Calculated properties

## 4H-SiC in P6$_3$mc, no. 186, oxygen–oxygen defect pair ($\mathrm{O_{C}}$–$\mathrm{O_{i}}$), 4H polytype, charge +1, spin 1/2, on the hexagonal site of C, about Cs symmetry, nucleus: C with 4 Si at 1.87 to 1.89 Å, 1.89 Å from the atom with the most spin
HSE06 results
remark: this charge is never the stable one
smallest-magnitude principal value of the ¹³C hyperfine tensor: 29.6 MHz
middle principal component of the carbon-13 HFC tensor (ordered by magnitude): 30.2 MHz
largest-magnitude principal component of the carbon-13 HFC tensor: 46.4 MHz
core-polarization contribution to the ¹³C isotropic hyperfine coupling constant: -4.29 MHz